First-principles data

Crystal & Space group & System & Theory & Remark & Result \\
\hline
ScSi2TaO8 & I-4 & - & MACE-MPA-0 (machine-learned potential) & - & elastic constant C44 65.92 GPa; Poisson's ratio (Hill average) 0.308; longitudinal speed of sound in a polycrystal 7.607 km/s; transverse speed of sound in a polycrystal 4.005 km/s; elastic Debye temperature 624.4 K \\
rhombohedral AlB₃N₂Sb₂ & R3m, No. 160 & - & RPBE & - & calculated band gap 0.00 eV \\
trigonal ClPSb₂ & P3m1, No. 156 & - & MACE-MPA-0 (machine-learned potential) & doubtful: it includes the strain energy of another functional's geometry & energy of formation -0.10 eV per atom \\
tetragonal HfO₄Zr & P-4m2, No. 115 & +0.8% equibiaxial strain in (001) & HSE06@PBE & - & calculated smallest direct gap 6.262 eV \\
rhombohedral O₆PbSc₂Zr & R32, No. 155 & 12 GPa & PET-OMAD-S (machine-learned potential) & - & volume 11.7 Å³ per atom \\
monoclinic GeSSe & P2/m, No. 10 & - & optB88-vdW & - & bulk modulus 40 GPa \\
orthorhombic NbP₂Ta & Pmm2, No. 25 & +1% strain applied along the [100] axis & PBE & - & density of states within about 0.2 eV of the Fermi level 0.185 states/eV per atom \\
Au3Ag3Sn2 & Pmm2 & - & MACE-MPA-0 (machine-learned potential) & - & shear modulus (Hill average) 12.84 GPa; Young's modulus (Hill average) 36.47 GPa; Poisson's ratio (Hill average) 0.420; longitudinal speed of sound in a polycrystal 2.755 km/s; transverse speed of sound in a polycrystal 1.025 km/s; elastic Debye temperature 128.6 K \\